Computed values

With PBEsol ΔSCF on HSE06 geometries, we obtain for a Si atom (bonded to 4 C at 1.88 to 1.94 Å; 3.4 Å from the defect's centre; 3.7 Å into the 4H-SiC from the interface) at interstitial H (charge +1; 3.3 Å into the 4H-SiC from the interface) in a stack of nitrided SiO2/4H-SiC(11-20) (remark: atoms' shifts narrowly missed their lab check; one small model of the interface; the frozen core made Si's shifts 12% too large in test molecules) a ΔEB(Si 2p) relative to the mean EB inside the 4H-SiC without the defect of 0.60 eV, a Si 2p initial-state shift with respect to the average binding energy in the interior of the 4H-SiC without the defect of 0.60 eV and a core-hole relaxation contribution to the Si 2p chemical shift vs. the defect-free 4H-SiC interior average of 0.00 eV.